Calculated properties

NbVGa (Imma)
functional: DFT (r2SCAN)
average Bader volume of Nb: 17.2 Å³
average Bader volume of V: 12.5 Å³
average Bader volume of Ga: 16.3 Å³

DyCu2In (Fm-3m)
functional: DFT (r2SCAN)
average Bader volume of Dy: 15.9 Å³
average Bader volume of Cu: 16.9 Å³
average Bader volume of In: 21.1 Å³

Rb3BrClF (P21/m)
functional: r2SCAN+rVV10
E(VB) − E(VB−1): 0.00 eV

La$_{2}$PtGe (P2$_{1}$/m, monoclinic)
functional: DFT (r2SCAN)
R at λ = 450 nm: 44 %
R at λ = 550 nm: 47 %
R at λ = 633 nm: 52 %
R at λ = 650 nm: 52 %

Zr$_{5}$PdSb$_{3}$ (P6$_{3}$/mcm, hexagonal)
functional: DFT (r2SCAN)
average interband ε₂ between 800 and 2500 nm: 37

Mg$_{2}$CrSbO$_{6}$ (P2$_{1}$/m, monoclinic)
functional: r2SCAN+U
band gap pressure coefficient: 17.4 meV/GPa
calculated ∂E$_{g}$/∂(ln V): -3.21 eV
calculated V(∂E$_{g}$^dir/∂V): -3.21 eV
logarithmic derivative of the magnetic moment with respect to volume: 0.13
bulk modulus −V(∂P/∂V): 185 GPa

D022 ZrAl$_{3}$
functional: DFT (r2SCAN)
Im ε$_{inter}$ at ħω = 3 eV: 24
Im ε$_{inter}$ at ħω = 5 eV: 14

Ru4Al3Ge (Pmmm)
functional: DFT (r2SCAN)
elastic stiffness constant C$_{44}$: 109 GPa
elastic stiffness constant C$_{55}$: 128 GPa
elastic stiffness constant C$_{66}$: 123 GPa

Ni3CuGe2 (Imma)
functional: DFT (r2SCAN)
ρ × λ (worst axis): 12.8 ×10⁻¹⁶ Ω m²

Mg8Co (I4/mmm)
functional: DFT (r2SCAN)
remark: metallic, and in good metals electrons carry most of the heat
B/G: 1.85
speed of longitudinal sound waves: 5.62 km/s
speed of sound (transverse waves): 3.15 km/s
mean sound speed: 3.50 km/s
Debye characteristic temperature: 381 K
theoretical minimum κ$_{L}$: 0.88 W m⁻¹ K⁻¹

HfCoNi$_{2}$ (P4/mmm, tetragonal)
functional: DFT (r2SCAN)
average Bader volume of Hf: 11.9 Å³
average Bader volume of Co: 12.7 Å³
average Bader volume of Ni: 12.8 Å³

Ca$_{3}$Pd$_{2}$Zn$_{2}$As$_{4}$ (P$\bar{3}$m1, trigonal)
functional: DFT (r2SCAN)
orbital-resolved DOS at E$_{F}$ for Ca 3d (eV⁻¹ per Ca atom): 0.20
orbital-resolved DOS at E$_{F}$ for Pd 4d (eV⁻¹ per Pd atom): 0.59
orbital-resolved DOS at E$_{F}$ for Zn 3d (eV⁻¹ per Zn atom): 0.003
orbital-resolved DOS at E$_{F}$ for As 4s (eV⁻¹ per As atom): 0.010
orbital-resolved DOS at E$_{F}$ for As 4p (eV⁻¹ per As atom): 0.48

La$_{6}$Ir$_{3}$Pd (P2$_{1}$/m, monoclinic)
functional: DFT (r2SCAN)
La 5d orbital occupancy per atom: 2.1
centroid of the occupied La 5d PDOS (E$_{F}$ = 0): -2.31 eV
La 4f orbital occupancy per atom: 0.2
centroid of the occupied La 4f PDOS (E$_{F}$ = 0): -2.32 eV
Ir 5d orbital occupancy per atom: 8.0
centroid of the occupied Ir 5d PDOS (E$_{F}$ = 0): -2.72 eV

Ac2O(CN2)2 (C2/c)
functional: DFT (r2SCAN)
E(VB) − E(VB−1): 0.00 eV

La$_{2}$GeN (Cmcm, orthorhombic)
functional: DFT (r2SCAN)
La 5d orbital occupancy per atom: 1.9
centroid of the occupied La 5d PDOS (E$_{F}$ = 0): -2.22 eV
La 4f orbital occupancy per atom: 0.2
centroid of the occupied La 4f PDOS (E$_{F}$ = 0): -2.23 eV
Ge 4s orbital occupancy per atom: 1.3
centroid of the occupied Ge 4s PDOS (E$_{F}$ = 0): -8.53 eV

ZrSb (P63/mmc)
functional: r2SCAN+rVV10
real relative permittivity (n² − k²) at 633 nm: 1.9
imaginary permittivity ε″ at 633 nm: 14

HfZrNiCu (Amm2)
functional: DFT (r2SCAN)
local magnetic moment on Zr: 0.13 μB
local magnetic moment on Ni: 0.08 μB
local magnetic moment on Cu: 0.03 μB

C$_{18}$H$_{14}$N$_{2}$ (C2/c, monoclinic)
functional: r2SCAN+rVV10
average net Bader charge per C atom: 0.09 e
average net Bader charge per H atom: 0.07 e
average net Bader charge per N atom: -1.26 e

V12ZnGa3 (Pmmm)
functional: DFT (r2SCAN)
average net Bader charge per V atom: 0.39 e
average net Bader charge per Zn atom: -1.12 e
average net Bader charge per Ga atom: -1.19 e

BaMn$_{3}$(CO$_{3}$)$_{4}$ (R32, rhombohedral)
functional: r2SCAN+U
E_above_hull: 34 meV per atom
mass per unit volume: 3.80 g/cc

CaCoRuP2 (I-4m2)
functional: DFT (r2SCAN)
Co 3d orbital occupancy per atom: 8.0
centroid of the occupied Co 3d PDOS (E$_{F}$ = 0): -2.18 eV
Ru 4d orbital occupancy per atom: 7.5
centroid of the occupied Ru 4d PDOS (E$_{F}$ = 0): -3.60 eV
P 3p orbital occupancy per atom: 3.8
centroid of the occupied P 3p PDOS (E$_{F}$ = 0): -4.78 eV

HfTiZn6 (P4/mmm)
functional: DFT (r2SCAN)
logarithmic derivative of the magnetic moment with respect to volume: 2.93
bulk modulus −V(∂P/∂V): 111 GPa

K$_{2}$Rh$_{2}$SnO$_{6}$ (C2/m, monoclinic)
functional: DFT (r2SCAN)
tin electric field gradient (V$_{zz}$): 10.7 ×10²¹ V/m²
Sn-site field-gradient asymmetry parameter: 0.02

La4Pd12Al (Im-3m)
functional: DFT (r2SCAN)
remark: metallic, and in good metals electrons carry most of the heat
B/G: 4.50
speed of longitudinal sound waves: 4.00 km/s
speed of sound (transverse waves): 1.66 km/s
mean sound speed: 1.87 km/s
Debye characteristic temperature: 210 K
theoretical minimum κ$_{L}$: 0.58 W m⁻¹ K⁻¹